When AuI₄In (space group P2₁/m) is calculated with r²SCAN+rVV10, the G is 5 GPa and the E-modulus is 12 GPa.
We ran r²SCAN on cubic antiperovskite Ca₃NP and found that its G is 58 GPa and its E-modulus is 136 GPa.